Calculated properties

Crystal & System & Method & Remark & Cumulative average reaction energy up to this coverage, starting from zero [eV] \\
\hline
Ru(0001), with a quarter layer of O in hcp hollows (2×2), after adsorbing 7.9 Cl per nm² & reaction HCl(g) → Cl(surface) + 1/2 H2(g), 1.01 nm² cell & RPBE//r²SCAN+rVV10 & r2SCAN+rVV10 missed its lab check & -0.35 \\
initially clean Al(111) after adsorption of 7.3 Cl atoms per nm² & reaction Cl(g) → Cl(surface), 0.83 nm² surface cell & rev-vdW-DF2//r²SCAN+rVV10 & r2SCAN+rVV10 missed its lab check; a rebuilt layer, which a real surface needn't reach & -3.63 \\